Compound  Symmetry  System  Functional  Remark  Result
tetragonal BaPdRhGe2  I-4m2  neutral rhodium-site vacancy, 25-atom supercell  vdW-DF2  -  D(E) averaged from about 0.4 eV below to about 0.4 eV above E_F 0.524 states/eV per atom
cubic Ti6Ir7Al16  Fm-3m  gold replacing iridium (site 1 of 2), 1 out of 7  vdW-DF-cx  -  D(E) averaged from about 0.4 eV below to about 0.4 eV above E_F 0.420 states/eV per atom
monoclinic Ca2PtGe2  C2/m  -  optB88-vdW  -  D(E) averaged from about 0.4 eV below to about 0.4 eV above E_F 0.428 states/eV per atom
cubic ZrBi  P2_13  neutral nitrogen interstitial, 32-atom supercell  HSEsol  -  D(E) averaged from about 0.4 eV below to about 0.4 eV above E_F 0.376 states/eV per atom
tetragonal RuRhPt2Al4  P4mm  -  DFT-r2SCAN  -  D(E) averaged from about 0.4 eV below to about 0.4 eV above E_F 0.264 states/eV per atom
monoclinic LaY2Cu2Al7  C2/m  -  r2SCAN+D3(BJ)  -  D(E) averaged from about 0.4 eV below to about 0.4 eV above E_F 0.375 states/eV per atom
tetragonal PtAl8  I4/mmm  neutral aluminum-site vacancy (next to 11 Al and 1 Pt), 27-atom supercell  DFT-PBEsol  -  D(E) averaged from about 0.4 eV below to about 0.4 eV above E_F 0.407 states/eV per atom
monoclinic Cu2SnTe3  Cm  cadmium replacing copper, 1 out of 10  HSE12s  -  D(E) averaged from about 0.4 eV below to about 0.4 eV above E_F 0.234 states/eV per atom
tetragonal Ca8Bi5S  I-4  neutral bismuth-site vacancy (site 1 of 2), 28-atom supercell  DFT-HSE06  doubtful: the average over energy may be far from the value at the Fermi level itself, and can even change the other way  D(E) averaged from about 0.4 eV below to about 0.4 eV above E_F 0.100 states/eV per atom
hexagonal Ni3Sn  P6_3/mmc  beryllium replacing tin, 1 out of 6  DFT-PBEsol  -  D(E) averaged from about 0.4 eV below to about 0.4 eV above E_F 0.993 states/eV per atom
rhombohedral La2BiTe  R-3m  -  HISS  -  D(E) averaged from about 0.4 eV below to about 0.4 eV above E_F 0.365 states/eV per atom
Ca3CrN3  Cmcm  neutral N vacancy (site 2 of 2), 28-atom cell  r2SCAN+rVV10  -  D(E) averaged from about 0.4 eV below to about 0.4 eV above E_F 0.221 states/eV per atom; spin polarisation near the Fermi level 37.30 %; net spin magnetisation per cell 4.897 μ_B
orthorhombic YScGa  Pnma  -  DFT (LDA)  -  D(E) averaged from about 0.4 eV below to about 0.4 eV above E_F 1.044 states/eV per atom
orthorhombic Mg2La2BiSbO  Cmcm  -  DFT-HSE06  -  D(E) averaged from about 0.4 eV below to about 0.4 eV above E_F 0.370 states/eV per atom; alloy formation enthalpy from the I4/mmm parent compounds Mg2La2Sb2O and Mg2La2Bi2O 2.132 meV atom⁻¹
Cu (copper)  -  substitutional cobalt, 12.5% Co substitution  LDA+SOC  -  D(E) averaged from about 0.4 eV below to about 0.4 eV above E_F 0.776 states/eV per atom; net spin magnetisation per cell 0.724 μ_B; maximum local spin moment 0.747 μ_B; highest atom-resolved orbital moment m_L in absolute value 0.095 μ_B
Pd (palladium)  -  substitutional zirconium, 1 out of 27  DFT-PBEsol  -  D(E) averaged from about 0.4 eV below to about 0.4 eV above E_F 1.432 states/eV per atom
orthorhombic In5Al  Fmmm  neutral aluminum-on-indium antisite (10-fold site), 24-atom supercell  r2SCAN+rVV10  -  D(E) averaged from about 0.4 eV below to about 0.4 eV above E_F 0.423 states/eV per atom
triclinic SrAu11Cu  P-1  -  DFT-r2SCAN  doubtful  D(E) averaged from about 0.4 eV below to about 0.4 eV above E_F 0.239 states/eV per atom
cubic TiFe4Au  F-43m  -  MS-B86bl  doubtful  D(E) averaged from about 0.4 eV below to about 0.4 eV above E_F 0.795 states/eV per atom; spin polarisation near the Fermi level -47.81 %; maximum local spin moment 2.468 μ_B
Sc2CoSi2  C2/m  -  r2SCAN+rVV10  -  D(E) averaged from about 0.4 eV below to about 0.4 eV above E_F 0.640 states/eV per atom
tetragonal Nb3Au2  I4/mmm  gallium replacing gold, 1 out of 10  optB88-vdW  -  D(E) averaged from about 0.4 eV below to about 0.4 eV above E_F 0.622 states/eV per atom
monoclinic RuBi2O6  C2/m  tellurium replacing bismuth (8-fold site), 1 out of 8  SOGGA  -  D(E) averaged from about 0.4 eV below to about 0.4 eV above E_F 0.362 states/eV per atom
tetragonal HfZrNi2Ge4  P4mm  yttrium replacing zirconium, 1 out of 4  DFT-r2SCAN  -  D(E) averaged from about 0.4 eV below to about 0.4 eV above E_F 0.583 states/eV per atom
Zr6AlC4  P21/m  Pb substituting for Al, 1 in 4  r2SCAN+SOC  -  D(E) averaged from about 0.4 eV below to about 0.4 eV above E_F 0.328 states/eV per atom